Calculated properties

periclase (MgO), nitrogen-on-oxygen substitution complexed with a nitrogen-on-oxygen substitution, charge +3, spin 1/2, about C2v symmetry, nucleus: Mg with 4 O at 1.89 to 2.11 Å and 2 N at 1.98 to 2.54 Å, 2.54 Å from the atom with the most spin, mean of 2 alike; DFT-HSE06 (remark: the isotropic part lacks core polarization); principal value of A(²⁵Mg) with the lowest magnitude: -11.0 MHz; ²⁵Mg A-tensor eigenvalue ranked second by absolute value: -11.1 MHz; ²⁵Mg HFC principal component Aii (largest in magnitude): -15.9 MHz
BN (space group F-43m), C on B's site next to Mg on B's site, charge +1, spin 1/2, about Cs symmetry, nucleus: Mg with 4 N at 1.83 to 1.85 Å, part of the defect, 1.85 Å from the atom with the most spin; DFT-HSE06 (remark: the isotropic part lacks core polarization); principal value of A(²⁵Mg) with the lowest magnitude: -0.72 MHz; ²⁵Mg A-tensor eigenvalue ranked second by absolute value: 11.0 MHz; ²⁵Mg HFC principal component Aii (largest in magnitude): 11.0 MHz
rutile TiO₂, aluminum-on-titanium substitution complexed with a magnesium-on-titanium substitution, charge 0, spin 1/2, about C1 symmetry, nucleus: Mg with 6 O at 1.99 to 2.29 Å, part of the defect, 2.98 Å from the atom with the most spin; DFT-HSE06 (remark: a lower, rearranged state exists; the isotropic part lacks core polarization); principal value of A(²⁵Mg) with the lowest magnitude: 0.52 MHz; ²⁵Mg A-tensor eigenvalue ranked second by absolute value: 0.61 MHz; ²⁵Mg HFC principal component Aii (largest in magnitude): -0.78 MHz
w-AlN, magnesium-on-aluminum substitution complexed with an yttrium-on-aluminum substitution, charge +1, spin 1, about C1 symmetry, nucleus: Mg with 4 N at 1.96 to 2.11 Å, part of the defect, 2.1 Å from the atom with the most spin; DFT-HSE06 (remark: the isotropic part lacks core polarization); principal value of A(²⁵Mg) with the lowest magnitude: 0.98 MHz; ²⁵Mg A-tensor eigenvalue ranked second by absolute value: 4.73 MHz; ²⁵Mg HFC principal component Aii (largest in magnitude): 5.21 MHz